Q: What does GW (G₀W₀@PBE) give for AlBP2 (P-4m2)?
A: The computed band gap Eg is 1.32 eV.